GeSi7 (Cmm2), (010) surface, 19.0 Å film, hydrogen-capped by DFT (PBE) → conduction band minimum below the vacuum level 3.94 eV
Sn2SeTe (P21/m, #11), nanosheet, 2L by HSE06@PBE → conduction band minimum below the vacuum level 3.31 eV